First-principles data

tetragonal Cu2InGaTe4 (I-4) by AMSET without the carriers' screening of phonons (r²SCAN's bands fitted to HSE06's, with spin-orbit coupling) => mobility with 10¹⁹ holes per cm³ at 900 K by AMSET 47 cm²/(V s)